Simulation summary

crystal & system & method & remark & adsorption energy of the intact molecule, negative when bound [eV] \\
\hline
amorphous SiO2 with 4.1 OH/nm² & tetrakis(dimethylamido)hafnium adsorbed on a full inhibitor layer of 1,2,4-triazole (bound by triazole + OH* → C2H2N3* + H2O; 3.4 per nm²), less one molecule per cell,, A = 1.45 nm² per cell & HSE06-D3(BJ)//r2SCAN+rVV10 & not checked against measurements; one patch of a glass that a learned potential made; the slab has a lower form & -1.06 \\
amorphous Ta2O5 with 4.7 OH per nm² & bis(ethylcyclopentadienyl)ruthenium adsorbed on a full inhibitor layer of ethanol (bound by EtOH + OH* → C2H5O* + H2O; 4.7 per nm²), less one molecule per cell,, 1.27 nm² cell & ωB97M-V//r2SCAN+rVV10 & not checked against measurements; one patch of a glass that a learned potential made; the slab has a lower form & -0.99 \\
amorphous Al2O3 with 7.2 OH/nm² & H2 adsorbed on a full inhibitor layer of acetic acid (bound by AcOH + OH* → C2H3O2* + H2O; 5.4 per nm²), A = 1.11 nm² per cell & rev-vdW-DF2//r2SCAN+rVV10 & r2SCAN+rVV10 missed its lab check on layers' densities and losses; one patch of a glass that a learned potential made; the reference surface relaxed to a lower form; the slab has a lower form & -0.09 \\
bare (110) face of tungsten & HfCl4 adsorbed on a full inhibitor layer of butanoic acid (bound by nPrCOOH → C4H7O* + O* + ½ H2; 4.0 per nm²), A = 1.48 nm² per cell & rev-vdW-DF2//r2SCAN+rVV10 & not checked against measurements & -0.91 \\
amorphous Si3N4 with 4.3 NH2 and 4.3 NH per nm² & HfCl4 adsorbed on a full inhibitor layer of benzotriazole (bound by benzotriazole + NH2* → C6H4N3* + NH3; 3.4 per nm²), less one molecule per cell,, 1.16 nm² cell & r2SCAN+rVV10 & not checked against measurements; one patch of a glass that a learned potential made; the slab has a lower form & -1.30 \\
amorphous HfO2 with 6.7 OH/nm² & hexanethiol adsorbed, A = 1.19 nm² per cell & optB88-vdW//r2SCAN+rVV10 & not checked against measurements; one patch of a glass that a learned potential made & -1.37 \\
bare (111) face of copper & tetrakis(dimethylamido)hafnium adsorbed on a full inhibitor layer of butyl(dimethylamino)dimethylsilane (bound by SiMe2(nBu)(NMe2) → SiC8H20N* + ½ H2; 1.3 per nm²), less one molecule per cell,, A = 1.48 nm² per cell & rev-vdW-DF2//r2SCAN+rVV10 & not checked against measurements & -1.07 \\
hydroxylated monoclinic ZrO2(-111) with 4.5 bridging OH nm⁻² & H2O adsorbed on a full inhibitor layer of butylphosphonic acid (bound by BuPO3H2 + OH* → PC4H10O3* + H2O; 4.5 per nm²), A = 1.33 nm² per cell & rev-vdW-DF2//r2SCAN+rVV10 & r2SCAN+rVV10 missed its lab check on layers' densities and losses; the reference surface relaxed to a lower form & -0.36 \\
bare Co(0001) & HfI4 adsorbed, 0.84 nm² cell & RPBE//r2SCAN+rVV10 & not checked against measurements & -1.44 \\
bare (0001) face of ruthenium & bis(ethylcyclopentadienyl)ruthenium adsorbed on a full inhibitor layer of iodoethane (bound by EtI → C2H4* + I* + ½ H2; 2.5 per nm²), A = 1.57 nm² per cell & rev-vdW-DF2//r2SCAN+rVV10 & not checked against measurements & -0.80 \\
amorphous WO3 slab with a surface OH density of 4.1 per nm², modeling the native oxide on tungsten & Mo(CO)6 adsorbed, A = 1.46 nm² per cell & rev-vdW-DF2//r2SCAN+rVV10 & not checked against measurements; one patch of a glass that a learned potential made & -0.47 \\
bare TiN(100) & Mo(C6H6)2 adsorbed on a full inhibitor layer of bis(dimethylamino)dimethylsilane (bound by SiMe2(NMe2)2 → SiC4H12N* + C2H6N*; 1.1 per nm²), 1.78 nm² cell & rev-vdW-DF2//r2SCAN+rVV10 & not checked against measurements; a structure isn't fully relaxed; its electronic state is in doubt & -0.60 \\
AlN(0001) with 75% of the surface Al atoms bearing NH2 and 25% bearing NH3 & dicarbonyl(cyclopentadienyl)(ethyl)ruthenium adsorbed, A = 1.00 nm² per cell & r2SCAN+rVV10 & not checked against measurements; the polar slab has an unscreened field & -0.66 \\
bare (110) face of molybdenum & (dimethylamino)dimethyl(3,3,3-trifluoropropyl)silane adsorbed, A = 1.12 nm² per cell & r2SCAN+rVV10 & - & -1.48 \\
bare (111) face of iridium & MoO2Cl2 adsorbed, A = 1.02 nm² per cell & rev-vdW-DF2//r2SCAN+rVV10 & this method missed its lab check on desorption; the adsorbed molecule has a nearly broken bond & -1.79 \\
amorphous TiO2 with 4.1 OH/nm² & tetrakis(dimethylamido)hafnium adsorbed on a full inhibitor layer of (dimethylamino)trimethylsilane (bound by SiMe3(NMe2) + H* → SiC3H9* + C2H7N; 3.4 per nm²), less one molecule per cell,, A = 1.46 nm² per cell & HSE06-D3(BJ)//r2SCAN+rVV10 & not checked against measurements; one patch of a glass that a learned potential made & -0.96 \\
Mo native oxide, modeled as a-MoO3 with 4.1 OH/nm² & tetrakis(dimethylamido)hafnium adsorbed on a full inhibitor layer of acetic acid (bound by AcOH + OH* → C2H3O2* + H2O; 4.1 per nm²), less one molecule per cell,, A = 1.46 nm² per cell & HSE06-D3(BJ)//r2SCAN+rVV10 & not checked against measurements; a structure isn't fully relaxed; its electronic state is in doubt; one patch of a glass that a learned potential made; the reference layer relaxed to a lower form & -1.86 \\
bare NiSi(010), in the setting Pnma, whose b is the shortest axis & MoCl5 adsorbed on a full inhibitor layer of aniline (bound by aniline → C6H6N* + H*; 2.7 per nm²), 1.13 nm² cell & optB88-vdW//r2SCAN+rVV10 & not checked against measurements; the slab has a lower form & -2.31 \\